HSE06 gives YCo₂Ga₂(100) (I4/mmm, #139) (4.0 Å film) a calculated E_gap of 0.00 eV.
r²SCAN predicts that AgHg₂AlS₄(100) (I4̄2m, #121) (8.6 Å film) has an ionisation energy of 6.49 eV.
HSE06 gives La₂YIn₃Se₄S₂ (P1̄, #2) a mean atomic volume of 29.9 A^3/atom.
HSE06 gives the (010) surface of Pb5HgTe6 (C2/m) (20.3 Å film) a calculated lowest direct band-gap energy E_dir of 0.760 eV.
HSE06 predicts that a neutral Se-on-Sn antisite defect (Se_{Sn}) (site 2 of 2) in Pb₄Sn₂Se₅Te (P3m1, #156) (36-atom cell) (remark: doubtful) has a calculated largest eigenvalue gap in the neighborhood of the Fermi level of 0.440 eV and a calculated energy separation between the highest filled and lowest empty states of 0.440 eV.
r²SCAN predicts that a neutral P interstitial (Pᵢ) in ZrNiSi (Pnma, #62) (24-atom cell) has a greatest distance moved by any host atom of 0.913 Å.
HSE06 gives Mg₄Zn₃(0001) (P6₃/m, #176) (4.6 Å film) (remark: doubtful: the k-mesh, or the interpolation on it, may be too coarse) a density of states within about 0.2 eV of the Fermi energy of 0.240 states/eV per atom.
LDA gives Hf₆GaBi₂ (P6̄2m, #189) a calculated E_gap of 0.00 eV.
PBEsol gives Fe₂PdNi (I4/mmm, #139) an elastic stiffness constant C12 of 193.7 GPa, an elastic stiffness constant C13 of 152.9 GPa, an elastic stiffness constant C33 of 318.3 GPa, an elastic stiffness constant C44 of 119.1 GPa, a largest atomic spin magnetic moment of 2.772 μB and a Poisson's ratio from the Hill-averaged bulk and shear moduli of 0.310.
PBEsol gives Fe₂Co₃PdPt (Cm, #8) a net magnetization of 1.59 μ_B/atom.
HSE06 gives Sn substituting for P in CsNaCuP (P21/m) (1 in 8) an energy of substitution of 1.80 eV.
HSE06 gives a neutral Zn-on-Te antisite defect (Zn_{Te}) in Zn₄S₃Te (P4̄m2, #115) (32-atom cell) a calculated largest eigenvalue gap in the neighborhood of the Fermi level of 1.191 eV and a calculated energy separation between the highest filled and lowest empty states of 1.191 eV.
optB86b-vdW predicts that a sheet of Mg2SeI2 (P-3m1) (3 layers) has an ionisation energy of 6.23 eV.
HSE06 gives Mo3Zn2N (P4132) a calculated E_gap of 0.00 eV.
r²SCAN gives a Bi substitutional on Zn (Bi_{Zn}) in KZnB₃O₆ (P1̄, #2) (1 in 4) (remark: doubtful: two programs disagree under PBEsol) a largest atomic spin magnetic moment of 0.178 μB.
HSE06 predicts that an Ir substitutional on In (Ir_{In}) (site 1 of 2) in indium monoantimonide-IV (Cmcm, #63) (1 in 12) (remark: doubtful: it includes the strain energy of another functional's geometry) has an energy of substitution of 0.78 eV.
PBEsol gives BaZnO2 (Cmcm) a bulk modulus K of 101 GPa.
r2SCAN+rVV10+SOC predicts that a Cu substitutional on Pd (Cu_{Pd}) (site 2 of 4) in PtPd₉Au₂ (P4/mmm, #123) (1 in 18) (remark: doubtful: it includes the strain energy of another functional's geometry) has an energy of substitution of -0.17 eV.
PBEsol gives a (100) surface slab of CaMg₂Cu₄ (about 13 Å thick (on the ordered crystal's own axes)) an E_vac − E_F of 4.05 eV.
HSEsol+SOC gives a (10-10) film of AuGa (about 10 Å thick, with Pb for the outermost Ga) (remark: doubtful) a density of states within about 0.2 eV of the Fermi energy of 0.313 states/eV per atom.
r2SCAN+rVV10 gives the (110) surface of Ti3Fe2Pd (P4/mmm) (4.1 Å film) a surface energy of 2.49 J/m^2.
SCAN+rVV10 predicts that a W substitutional on Si (W_{Si}) in Hf₅Si₃ (P6₃/mcm, #193) (1 in 12) has a density of states within about 0.4 eV of the Fermi energy of 0.544 states/eV per atom.
r²SCAN gives HfZr7Au8In4 (Amm2) a transverse wave speed c_T in a polycrystalline solid of 2.270 km/s and a Debye temperature Θ_D from the average sound velocity of 277.2 K.
rMS-RPBEl gives RhAuCuZn(110) (F4̄3m, #216) (10.6 Å film) an E_vac − E_F of 4.67 eV.
PBEsol gives NaLi5O6 (R32) a one-third of the trace of the high-frequency dielectric tensor of 2.902 and a directionally averaged long-wavelength refractive index of 1.704.
PBEsol gives a Ni substitutional on Co (Ni_{Co}) in Nb₂Cr₃Co (R3̄m, #166) (1 in 4) an energy of substitution of -0.05 eV.
vdW-DF2 gives TaCo(110) (Cmcm, #63) (12.7 Å film) a density of states within about 0.2 eV of the Fermi energy of 1.099 states/eV per atom.
PBEsol predicts that wolframite indium orthoniobate(001) (7.7 Å film) has a surface energy of 1.32 J/m^2.
r²SCAN gives SrLa2Cu6 (P6/mmm) an enthalpy of formation of -0.14 eV per atom.
LDA predicts that a Br substitutional on Se (Br_{Se}) in α-germanium(II) selenide (1 in 16) (remark: doubtful) has an energy of substitution of -0.28 eV.
r²SCAN gives a Co substitutional on Mn (Co_{Mn}) in Mn₃Pt (Pm3̄m, #221) (1 in 24) a density of states within about 0.4 eV of the Fermi energy of 1.009 states/eV per atom, a spin polarisation in the vicinity of the Fermi level of 10.78 % and a largest atomic spin magnetic moment of 3.459 μB.
r²SCAN gives the (100) surface of AuAg2SiSe4 (I-42m) (14.4 Å film) a surface energy of 0.28 J/m^2.